Simulation summary

With ωB97M-V/SMD//B3LYP-D4, we obtain for the aqueous cleavage of the Ge-O bond of Ge(OH)3-OGe(OH)3 (a cluster model of GeO2) by water (1 further explicit water, in pure water, associative path) (remark: this method missed its lab check) an electronic energy of the reactant complex relative to the isolated reactants of -49.4 kJ mol⁻¹, an electronic energy of the Ge–O bond-forming first transition state with respect to the separated reactants of -27.8 kJ mol⁻¹, an electronic energy of the adduct intermediate relative to the separated reactants of -30.4 kJ mol⁻¹, an Eel(TS2, Ge–O breaking and 2 H transfers) − Eel(separated reactants) of 21.8 kJ mol⁻¹ and an electronic energy ΔE of the product complex referenced to the free reactants of -35.0 kJ mol⁻¹.

Calculations on the oxidative attack of HOCl on the Si–Si bond of Si(SiH₃)(OH)₂–SiH₃ (a cluster representing silicon) in water (one-step oxidation, [etchant] = 1 M, 3 extra explicit H2O) with ωB97M-V/SMD//B3LYP-D4 (remark: this method missed its lab check) yield an electronic energy of the reactant complex relative to the isolated reactants of -37.0 kJ mol⁻¹, an electronic energy of the transition state relative to the separated reactants (2 Si-O bonds form, Si-Si breaks, O-Cl breaks and 2 H transfers) of 16.4 kJ/mol and an electronic energy ΔE of the product complex referenced to the free reactants of -534.5 kJ mol⁻¹.

With ωB97M-V/SMD//B3LYP-D4, we obtain for the aqueous cleavage of the Sc-N bond of ScCl2(H2O)-NHSc(OH)2(H2O) (a cluster model of ScN) by HF (3 further explicit waters, etchant at 1 mol/L, a path on which the metal first binds the new group) (remark: this method missed its lab check; includes the metal's uptake of water; the metal may hold too few waters; forms with a further bridge, which can be much lower, were left out) an electronic energy of the reactant complex relative to the isolated reactants of -185.4 kJ mol⁻¹, an electronic energy of the Sc–F bond-forming first transition state with respect to the separated reactants of -167.6 kJ mol⁻¹, an INT electronic energy vs. separated reactants (non-water ligand added to metal, target bond unbroken) of -219.5 kJ mol⁻¹, an Eel(TS2, Sc–N breaking and 2 H transfers) − Eel(separated reactants) of -150.6 kJ mol⁻¹ and an electronic energy ΔE of the product complex referenced to the free reactants of -265.9 kJ mol⁻¹.

With ωB97M-V/SMD//B3LYP-D4, we obtain for NH₃-assisted hydrolysis of the Si–N bond in the silicon nitride cluster model Si(OH)₂F-NHSiH₃ in aqueous solution (3 added explicit waters, c(etchant) = 1 mol/L, along the associative path) (remark: this method missed its lab check) an electronic energy of the reactant complex relative to the isolated reactants of -57.0 kJ mol⁻¹, an E_elec rel. to isolated reactants (TS1, Si-O formation/H transfer) of -30.7 kJ mol⁻¹, an electronic energy of INT1 (adduct) relative to the isolated reactants of -66.3 kJ mol⁻¹, an electronic energy change from the isolated reactants to transition state 2 (hydrogen transfer) of -40.6 kJ mol⁻¹, an electronic energy ΔE of intermediate 2 (adduct) referenced to the free reactants of -69.5 kJ mol⁻¹ and an electronic energy of TS3 (Si-N bond cleavage) relative to the separated reactants of -54.9 kJ mol⁻¹.

Calculations on the aqueous cleavage of the Si-O bond of Si(CH3)2F-OSiH3 (a cluster model of a low-k organosilicate) by water (helped by H3PO4) (3 further explicit waters, etchant at 1 mol/L, associative path) with ωB97M-V/SMD//B3LYP-D4 (remark: this method missed its lab check) yield an electronic energy of the reactant complex relative to the isolated reactants of -30.8 kJ mol⁻¹, an electronic energy of the Si–O bond-forming first transition state with respect to the separated reactants of -1.2 kJ mol⁻¹, an electronic energy of the adduct intermediate relative to the separated reactants of -1.6 kJ mol⁻¹, an Eel(TS2, Si–O breaking and 2 H transfers) − Eel(separated reactants) of 33.1 kJ mol⁻¹ and an electronic energy ΔE of the product complex referenced to the free reactants of -22.5 kJ mol⁻¹.

With ωB97M-V/SMD//B3LYP-D4, we obtain for the aqueous oxidation of the Si-Si bond of SiH2(SiH3)-SiH3 (a cluster model of silicon) by H2O2 (6 further explicit waters, etchant at 1 mol/L, multistep oxidation) (remark: this method missed its lab check) an electronic energy of the reactant complex relative to the isolated reactants of -21.7 kJ mol⁻¹, an electronic energy of the Si–O bond-forming first transition state with respect to the separated reactants of 38.3 kJ mol⁻¹, an electronic energy of the intact-bond intermediate relative to the reactant asymptote of 35.0 kJ mol⁻¹, a ΔE(TS2) relative to separated reactants, Si-O formation with Si-Si and O-O cleavage and H transfer of 69.3 kJ mol⁻¹ and an electronic energy ΔE of the product complex referenced to the free reactants of -515.1 kJ mol⁻¹.

Calculations on aqueous-phase Si–N bond breaking by HF in silicon nitride modeled by the Si(OH)₃-NH₂ cluster (no further explicit waters, etchant at 1 mol/L, associative path) with ωB97M-V/SMD//B3LYP-D4 (remark: this method missed its lab check) yield an electronic energy of the reactant complex relative to the isolated reactants of -38.5 kJ mol⁻¹, an electronic energy of the Si–F bond-forming first transition state with respect to the separated reactants of -33.0 kJ mol⁻¹, an electronic energy of the adduct intermediate relative to the separated reactants of -133.5 kJ mol⁻¹, an electronic energy of the second transition state (Si–N bond breaking) with respect to the isolated reactants of -94.4 kJ mol⁻¹ and an electronic energy ΔE of the product complex referenced to the free reactants of -108.9 kJ mol⁻¹.

With ωB97M-V/SMD//B3LYP-D4, we obtain for the breaking of the Si-N bond of the SiN_x model cluster Si(NH₂)₂F-N(SiH₃)₂ by the H₃PO₄/H₃O⁺ pair in water (1 M pre-complexed etchant, +3 explicit H2O, associative route) (remark: this method missed its lab check) an electronic energy of the reactant complex relative to the isolated reactants of -77.5 kJ mol⁻¹, an electronic energy of INT1 (adduct) relative to the isolated reactants of -115.7 kJ mol⁻¹, an electronic energy change from the isolated reactants to transition state 2 (hydrogen transfer) of -108.4 kJ mol⁻¹, an electronic energy ΔE of intermediate 2 (adduct) referenced to the free reactants of -155.8 kJ mol⁻¹, an IM3 adduct electronic energy (vs. free reactants) of -185.3 kJ mol⁻¹ and an electronic energy of TS4 (H transfer) relative to the separated reactants of -169.8 kJ mol⁻¹.

Calculations on the aqueous cleavage of the Si-O bond of Si(OH)F2-OSiH3 (a cluster model of SiO2) by water (4 further explicit waters, in pure water, associative path) with ωB97M-V/SMD//B3LYP-D4 (remark: this method missed its lab check) yield an electronic energy of the reactant complex relative to the isolated reactants of -39.0 kJ mol⁻¹, an electronic energy of the Si–O bond-forming first transition state with respect to the separated reactants of -33.3 kJ mol⁻¹, an electronic energy of INT1 (adduct) relative to the isolated reactants of -43.3 kJ mol⁻¹, an electronic energy change from the isolated reactants to transition state 2 (hydrogen transfer) of -34.0 kJ mol⁻¹, an electronic energy ΔE of intermediate 2 (adduct) referenced to the free reactants of -48.0 kJ mol⁻¹ and an electronic energy of TS3 (H transfer) relative to the separated reactants of -19.2 kJ mol⁻¹.

Calculations on HOAc-aided hydrolytic cleavage of Si-O in SiF₃-OSi(OH)₃ in water, SiF₃-OSi(OH)₃ being a cluster model of SiO₂ (3 added explicit waters, c(etchant) = 1 mol/L, along the associative path) with ωB97M-V/SMD//B3LYP-D4 (remark: this method missed its lab check) yield an electronic energy of the reactant complex relative to the isolated reactants of -53.9 kJ mol⁻¹, an electronic energy of the Si–O bond-forming first transition state with respect to the separated reactants of -52.7 kJ mol⁻¹, an electronic energy of INT1 (adduct) relative to the isolated reactants of -68.1 kJ mol⁻¹, a ΔEel(TS2, Si–O formation) vs. separated reactants of -48.3 kJ mol⁻¹, an electronic energy ΔE of intermediate 2 (adduct) referenced to the free reactants of -78.8 kJ mol⁻¹ and a relative electronic energy of TS3 (transfer of 2 H, separated reactants = 0) of -39.9 kJ mol⁻¹.

Calculations on Si-Ge bond oxidation in an aqueous medium with H₂O₂ as the oxidizing agent (SiGe represented by a Si(GeH₃)(OH)₂-GeH₃ cluster) (without additional explicit water molecules, one-step (concerted) oxidation, etchant at 1 M) with ωB97M-V/SMD//B3LYP-D4 (remark: this method missed its lab check) yield an electronic energy of the reactant complex relative to the isolated reactants of -23.2 kJ mol⁻¹, an electronic energy of the transition state relative to the separated reactants (Si-O forms, Ge-O forms, Si-Ge breaks, O-O breaks and H transfer) of 89.4 kJ/mol and an electronic energy ΔE of the product complex referenced to the free reactants of -508.4 kJ mol⁻¹.